DFT results

PBEsol predicts that ordered NbAs₀.₁₂₅P₀.₈₇₅ [Cmm2, #35] ((010) in-plane biaxial strain of +1.6%) has a density of states within about 0.4 eV of the Fermi level of 0.271 states/eV per atom, an energy relative to the unstrained cell of 7.938 meV/atom and a mean in-plane stress, positive in tension of 4.820 GPa.